Computed values

compound; symmetry; functional; electron-phonon resistivity at 300 K along the direction of highest conductivity [uOhm cm]; ratio of the resistivity along the least conductive direction to that along the most conductive; phonon-limited resistivity at 77 K from the Ziman formula (r2SCAN) [uOhm cm]; r2SCAN phonon-limited TCR at 300 K [% per K]; r2SCAN Drude scattering time τ at 300 K [fs]; intraband plasma energy at the r2SCAN level [eV]
BaBiPd; #194; r2SCAN meta-GGA; 31.75; 26.85; 10.95; 0.34; 6.8; 3.93